Calculated properties

(0001)-oriented β-Si3N4 with 6.0 F per nm² and 6.0 NH per nm², Zr atom (in C6H18N3Zr; bonded to 3 N, and to F of the surface) of reacted Zr(NMe2)4 (split into C6H18FN3Zr (with F from the slab, with no bond to the surface) and C2H6N (on Si)), areal coverage of 0.67 per square nanometer; r²SCAN ΔSCF on r²SCAN+rVV10 geometries (remark: its lab check passed, but had no case like this; its calibration, in a metal, may not carry over; other products may be lower; less sure for a transition metal in a compound); Zr 3d5/2 core ionization energy (relative to the vacuum level of the surface with no adsorbate, calibrated using one experimental peak): 186.03 eV
ZrO2(-111) (monoclinic, clean surface), surface Zr atom (bonded to 5 O, and to O of the adsorbate; 1.1 Å below the adsorbate-free surface's top heavy atom) beside intact adsorbed EtCOOH, areal coverage of 0.75 per square nanometer; PBEsol ΔSCF on r²SCAN+rVV10 geometries (remark: its lab check passed, but had no case like this; its calibration, in a metal, may not carry over; at best metastable, as a reacted form is lower; a bond of the surface opens; less sure for a transition metal in a compound); Zr 3d5/2 core ionization energy (relative to the vacuum level of the surface with no adsorbate, calibrated using one experimental peak): 186.32 eV
clean GaAs(110), Zr atom (bonded to 4 N, and to As of the surface) of intact adsorbed Zr(NMe2)4, areal coverage of 0.74 per square nanometer; PBEsol ΔSCF on r²SCAN+rVV10 geometries (remark: its lab check passed, but had no case like this; its calibration, in a metal, may not carry over; less sure, as electrons probably drifted into a level that the hole pulls down; less sure for a transition metal in a compound); Zr 3d5/2 core ionization energy (relative to the vacuum level of the surface with no adsorbate, calibrated using one experimental peak): 185.54 eV